Computed values

Q: What does r2SCAN give for Cs2Sb4O11 (space group C2/m)?
A: The oxygen 2p occupation number per atom is 5.1 and the occupied O 2p band centre relative to the VBM is -1.97 eV.

Task: estimate the r2SCAN+rVV10 result for Gd6NiTe2 (space group P-62m).
Answer: tellurium 5s occupation number per atom 1.6, occupied Te 5s band center relative to the Fermi level -12.70 eV, tellurium 5p occupation number per atom 4.3 and occupied Te 5p band center relative to the Fermi level -4.51 eV

Task: estimate the r2SCAN result for WTiB (space group Cmcm).
Answer: titanium 3d occupation number per atom 2.8, occupied Ti 3d band center relative to the Fermi level -2.02 eV, tungsten 5d occupation number per atom 4.9, occupied W 5d band center relative to the Fermi level -2.29 eV, boron 2p occupation number per atom 2.7 and occupied B 2p band center relative to the Fermi level -3.61 eV

Q: What does r2SCAN give for SnZn2IrBa (space group P4/mmm)?
A: The barium 5p occupation number per atom is 6.0, the occupied Ba 5p band center relative to the Fermi level is -14.21 eV, the iridium 5d occupation number per atom is 8.5, the occupied Ir 5d band center relative to the Fermi level is -3.13 eV, the zinc 3d occupation number per atom is 10 and the occupied Zn 3d band center relative to the Fermi level is -7.28 eV.

Q: What does r2SCAN+rVV10 give for Ag2KAsSe3S (space group Cm)?
A: The arsenic 4p occupation number per atom is 2.8, the selenium 4p occupation number per atom is 4.6, the occupied Se 4p band centre relative to the VBM is -2.90 eV, the sulfur 3p occupation number per atom is 4.7 and the occupied S 3p band centre relative to the VBM is -3.41 eV.

Task: estimate the r2SCAN result for TiCrCuS4 (space group Pnma).
Answer: copper 3d occupation number per atom 9.6, occupied Cu 3d band centre relative to the VBM -2.51 eV, chromium 3d occupation number per atom 4.7, occupied Cr 3d band centre relative to the VBM -2.58 eV, titanium 3d occupation number per atom 2.6 and occupied Ti 3d band centre relative to the VBM -3.06 eV

Task: estimate the r2SCAN result for YCuZnP2 (space group P3m1).
Answer: yttrium 4d occupation number per atom 2.1, copper 3d occupation number per atom 9.7, occupied Cu 3d band centre relative to the VBM -3.36 eV, zinc 3d occupation number per atom 10, occupied Zn 3d band centre relative to the VBM -8.17 eV and phosphorus 3p occupation number per atom 4.3

Q: What does r2SCAN give for PdGeTe (space group Pca2_1)?
A: The tellurium 5s occupation number per atom is 1.8, the occupied Te 5s band center relative to the Fermi level is -11.47 eV, the tellurium 5p occupation number per atom is 4.1 and the occupied Te 5p band center relative to the Fermi level is -3.16 eV.

Q: What does r2SCAN+rVV10 give for BaCs5Br6 (space group C2/m)?
A: The cesium 5p occupation number per atom is 6.0, the occupied Cs 5p band center relative to the Fermi level is -11.51 eV, the barium 5p occupation number per atom is 5.7, the occupied Ba 5p band center relative to the Fermi level is -16.00 eV, the bromine 4p occupation number per atom is 5.8 and the occupied Br 4p band center relative to the Fermi level is -5.80 eV.

Q: What does r2SCAN+rVV10 give for C18H13Cl2NO2 (space group P-1)?
A: The nitrogen 2p occupation number per atom is 3.5, the occupied N 2p band centre relative to the VBM is -3.51 eV, the chlorine 3p occupation number per atom is 5.1 and the occupied Cl 3p band centre relative to the VBM is -2.98 eV.

Task: estimate the r2SCAN result for Y6AsS5 (space group C2/m).
Answer: yttrium 4d occupation number per atom 2.1, arsenic 4s occupation number per atom 1.5, occupied As 4s band center relative to the Fermi level -11.73 eV, arsenic 4p occupation number per atom 3.9, occupied As 4p band center relative to the Fermi level -3.49 eV and sulfur 3p occupation number per atom 4.7

Task: estimate the r2SCAN+U+rVV10 result for MnCeNa2Cl8 (space group P2/m).
Answer: cerium 5d occupation number per atom 1.9, cerium 4f occupation number per atom 1.0, occupied Ce 4f band centre relative to the VBM -1.98 eV, manganese 3d occupation number per atom 5.2, occupied Mn 3d band centre relative to the VBM -2.93 eV and chlorine 3p occupation number per atom 5.5

Q: What does r2SCAN give for PdNi3TiZrHfAs4 (space group Pm)?
A: The hafnium 5d occupation number per atom is 3.1, the occupied Hf 5d band center relative to the Fermi level is -3.23 eV, the zirconium 4d occupation number per atom is 3.2, the occupied Zr 4d band center relative to the Fermi level is -3.07 eV, the titanium 3d occupation number per atom is 3.0 and the occupied Ti 3d band center relative to the Fermi level is -2.37 eV.

Q: What does r2SCAN give for Al3GaIrCa (space group Pmma)?
A: The aluminum 3p occupation number per atom is 2.2 and the occupied Al 3p band center relative to the Fermi level is -3.30 eV.

Q: What does r2SCAN give for In2AgTi (space group P4/mmm)?
A: The titanium 3d occupation number per atom is 3.0, the occupied Ti 3d band center relative to the Fermi level is -1.30 eV, the silver 4d occupation number per atom is 9.8, the occupied Ag 4d band center relative to the Fermi level is -5.49 eV, the indium 5s occupation number per atom is 1.1 and the occupied In 5s band center relative to the Fermi level is -6.35 eV.

Q: What does r2SCAN give for Au2CuRhBa8 (space group P2/m)?
A: The barium 5p occupation number per atom is 6.0, the occupied Ba 5p band center relative to the Fermi level is -14.44 eV, the rhodium 4d occupation number per atom is 9.1, the occupied Rh 4d band center relative to the Fermi level is -1.88 eV, the copper 3d occupation number per atom is 9.9 and the occupied Cu 3d band center relative to the Fermi level is -3.02 eV.